Formula	Symmetry	System	Theory	Result	experiment
LuMn2Ge2	I4/mmm	-	r2SCAN	calculated density 8.28 g/cm^3; signed distance to the hull of all other phases (positive above) -18 meV/atom; E_coh 4.21 eV per atom; density of states at the Fermi level 0.62 per eV per atom	-
Si3Te2Se	P-3m1	-	r2SCAN+rVV10	heat of formation 0.22 eV per atom	-
L12 Ni3Ge	-	-	r2SCAN	αV/3 at 300 K (r2SCAN, full QHA) 13.2 ppm/K; r²SCAN fraction of the positive part of CTE(300 K) compensated by modes with γi < 0 0.00 %	-
β-Sr2GeN2	-	-	r2SCAN+rVV10	calculated density 4.93 g/cm^3; signed distance to the hull of all other phases (positive above) 8 meV/atom; E_coh 4.37 eV per atom; density of states at the Fermi level 0.05 per eV per atom	-
rhombohedral Os4TaTi5	R-3m, #166	-	r2SCAN	rigidity modulus 101 GPa; Young's modulus E 266 GPa	-
(21-30) hexagonal Al3Zr5N surface	P6_3/mcm, #193	-	r2SCAN	work function φ 4.46 eV	-
(111) tetragonal Pt2FeTi surface	I4/mmm, #139	-	r2SCAN	surface energy per unit area 2.36 J m⁻²	-
Ca2GaGeN	P21/m	-	r2SCAN	heat of formation -0.75 eV per atom	-
LaPt2GaSi	P4/nmm	-	r2SCAN	heat of formation -1.15 eV per atom	-
orthorhombic Cu2PdTi2	Immm, #71	-	r2SCAN	heat of formation -0.25 eV per atom	-
(010) orthorhombic ordered HgTe0.75Se0.25 surface	Pmn2_1, #31	-	r2SCAN+rVV10	surface energy per unit area 0.23 J m⁻²	-
orthorhombic InNi5La12	Immm, #71	treated as non-magnetic	r2SCAN	V/N 29.0 A^3/atom	-
orthorhombic CuBa2F6	Cmce, #64	-	spin-polarised G0W0@HSE06	HSE06+G0W0 offset of the lowest empty d level above the conduction band minimum 0.00 eV	-
trigonal AlYTeO6	P-31c, #163	-	r2SCAN+rVV10	calculated density 5.32 g/cm^3; signed distance to the hull of all other phases (positive above) -5 meV/atom; E_coh 5.74 eV per atom	-
Sr2ZnN2	I4/mmm	-	diffusion Monte Carlo on cohesion (with LDA's fixed nodes)	E_coh (DMC) 3.38 eV per atom	-
monoclinic PbNaRbO3	C2/c, #15	-	DD-r2SCANH with spin-orbit coupling	DD-r²SCANH Eg(min. direct) − Eg(fundamental) 0.00 eV	-
BaFeF4	Cmc21	-	PBEsol+DMFT at 600 K	proportion of the DMFT states at the poorer bandgap edge belonging to one kind of magnetic ion 92 %	-
PdAg4Au4	I4/mmm	-	r2SCAN	calculated bandgap energy 0.00 eV	-
rhombohedral Th4P3S	R-3m, #166	-	r2SCAN	compression modulus 117 GPa	-
chalcopyrite MgGeP2	-	-	HSE06	calculated direct gap Eg^dir 2.07 eV	MgGeP2 (sphalerite, F-43m): band gap 2.0 eV
Yb2Fe3O7	P63/mmc	(10-12) surface	r2SCAN	surface energy per unit area 1.05 J m⁻²	-
CsK(OH)2	P21	-	r2SCAN+rVV10	compression modulus 27 GPa	-
tetragonal Ga3Fe2Mn	P4/mmm, #123	-	r2SCAN	calculated density 7.85 g/cm^3; signed distance to the hull of all other phases (positive above) 31 meV/atom; E_coh 3.64 eV per atom; density of states at the Fermi level 0.41 per eV per atom	-
(111) cubic PtTi6Sb surface	Pm-3, #200	-	r2SCAN	work function φ 3.45 eV	-